First-principles data

AgCuHgSiTe4 [I-4] | rev-vdW-DF2 (remark: doubtful: it includes the strain energy of another functional's geometry) | heat of formation -0.05 eV atom⁻¹